DFT results

According to transition-state theory on r2SCAN+rVV10, the reaction O-H* + MoO2Cl2 → O-MoO2Cl* + HCl at a full inhibitor layer of (dimethylamino)dimethyl(octyl)silane (bound by SiMe2(nOct)(NMe2) + H* → SiC10H23* + C2H7N; 2.8 per nm²) on amorphous SiO2 with 4.1 OH per nm² (1.45 nm² cell, gas at 10 Pa) (remark: not checked against measurements; an unconfirmed saddle; one patch of a glass that a learned potential made; the separated products may be too high; the slab has a lower form; with estimated vibrations) has a log10 of the net turnover frequency in s⁻¹ at 250 °C, neglecting competing reactions of -14.4, a log10 of the net turnover frequency in s⁻¹ at 400 °C, neglecting competing reactions of -11.3 and a log10 of the net turnover frequency in s⁻¹ at 550 °C, neglecting competing reactions of -9.2.

At the rev-vdW-DF2//r2SCAN+rVV10 level, the reaction RuO4 → RuO3* + O* at a full inhibitor layer of methanethiol (bound by MeSH → CH3S* + ½ H2; 6.2 per nm²) on bare TiN(100) (1.78 nm² cell) (remark: not checked against measurements; includes a rearrangement of the surface) shows a reaction energy with the products still adsorbed, referenced to the separated reactants of -4.08 eV.

At the transition-state theory on optB88-vdW//r2SCAN+rVV10 level, HfCl4 adsorbed on a full inhibitor layer of phenol (bound by phenol → C6H5O* + ½ H2; 4.7 per nm²) on Cu (111), bare (1.48 nm² surface unit cell) (remark: not checked against measurements; with estimated vibrations) shows a 150 °C rate constant for desorption as the intact molecule, as log10(k/s⁻¹) of 11.6 and a 250 °C rate constant for desorption as the intact molecule, as log10(k/s⁻¹) of 12.5.

According to r2SCAN+rVV10, the reaction Hf(MeCp)2Me(OMe) → Hf(MeCp)2(OMe)* + Me* (Hf(MeCp)2Me(OMe) = methoxo(methyl)bis(methylcyclopentadienyl)hafnium) at a full inhibitor layer of aniline (bound by aniline → C6H6N* + ½ H2; 2.7 per nm²), less one molecule per cell, on W (110), bare (1.48 nm² surface unit cell) (remark: an unconfirmed saddle) has a Bader atomic charge of the W atom taking part in the reaction, at the transition state of 0.32 e, a Bader atomic charge of the Hf atom taking part in the reaction, at the transition state of 2.13 e and a Bader atomic charge of the C atom taking part in the reaction, at the transition state of -0.62 e.

According to transition-state theory on r2SCAN+rVV10, the reaction O-H* + HfCl4 → O-HfCl3* + HCl at a full inhibitor layer of butyltrihydroxysilane (bound by Si(nBu)(OH)3 + OH* → SiC4H11O3* + H2O; 4.2 per nm²), less one molecule per cell, on amorphous HfO2 with 6.7×10¹⁴ OH/cm² (surface cell area 1.19 nm², p = 10 Pa) (remark: not checked against measurements; from a constrained structure, not a true saddle; one patch of a glass that a learned potential made; the reference layer relaxed to a lower form; with estimated vibrations) has an Arrhenius activation energy for reaction from the adsorbed state (250 °C) of 1.05 eV, a log10 of the frequency factor for reaction of the adsorbed molecule in s⁻¹ at 250 °C of 12.2, a log10(k/s⁻¹) from the adsorbed state at 250 °C of 2.1 and a log10 of the reaction probability per surface collision at 250 °C of -0.2.

At the transition-state theory on r2SCAN+rVV10 level, the reaction Hf(MeCp)2Me(OMe) → C14H19HfO* + H* (by C-H scission; Hf(MeCp)2Me(OMe) = methoxo(methyl)bis(methylcyclopentadienyl)hafnium) on H-terminated Ru(0001) with one H atom in every fcc hollow (surface cell area 1.01 nm², p = 10 Pa) (remark: this method missed its lab check on sticking probabilities; another reaction may be faster) shows a log10 kr (reverse reaction, kr in s⁻¹) at 250 °C of 9.9 and a log10 of the reaction probability per surface collision at 250 °C of -12.4.

According to HSE06-D3(BJ)//r2SCAN+rVV10, the reaction F* + Hf(NEtMe)4 → NEtMe* + HfF(NEtMe)3 (Hf(NEtMe)4 = tetrakis(ethylmethylamido)hafnium) on a-Si3N4 (F: 4.3 nm⁻², NH: 4.3 nm⁻²) (1.16 nm² surface unit cell) (remark: not checked against measurements; its edge-sharing tetrahedra may be unusually reactive; one patch of a glass that a learned potential made; the slab has a lower form) has a reaction energy with the products still adsorbed, referenced to the separated reactants of -1.68 eV, a net reaction energy with reactants and products at infinite separation of -0.56 eV and a by-product desorption energy of 1.12 eV.

At the r2SCAN+rVV10 level, the reaction O-H* + Ru(tmm)(CO)3 → O-Ru(CO)3(tmm·H)* (Ru(tmm)(CO)3 = tricarbonyl(trimethylenemethane)ruthenium) at a full inhibitor layer of pyridine (bound by pyridine → C5H4N* + H*; 2.0 per nm²) on amorphous MoO3 with 4.1 OH per nm² (a model of molybdenum's native oxide) (1.46 nm² cell) (remark: not checked against measurements; a structure isn't fully relaxed; its electronic state is in doubt; one patch of a glass that a learned potential made) shows a reaction energy with the products still adsorbed, referenced to the separated reactants of -0.84 eV.

At the optB88-vdW//r2SCAN+rVV10 level, the reaction MoOCl4 → MoCl4* + O* on Si0.5Ge0.5(100)-(2×1):H (1 H per dimer atom) (1.22 nm² surface unit cell) (remark: not checked against measurements; one random arrangement of the alloy; other bonds change too) shows a ΔE, separated reactants → adsorbed products, annealed surface of -1.24 eV.

At the HSE06-D3(BJ)//r2SCAN+rVV10 level, the reaction Ru(C5H5)* + H2 → RuH(C5H5)* + H* (with that H on an atom that held the fragment) on amorphous Al2O3 (7.2 OH/nm²) after O-H* + RuCp2 → O-Ru(C5H5)* + CpH (1.11 nm² surface unit cell) (remark: not checked against measurements; a bond of the adsorbed molecule is much longer than in the gas; one patch of a glass that a learned potential made; the slab has a lower form) shows an Ea from the adsorbed state of 1.00 eV.